DFT results

Zn7MgSe8 (F-43m, No. 216), Na_Mg, alloy with ordered site occupancies by r²SCAN -> distance from the Na atom to its nearest neighbour, Se (charge 0) 2.63 Å, displacement of the Na atom from the lattice site (charge 0) 0.20 Å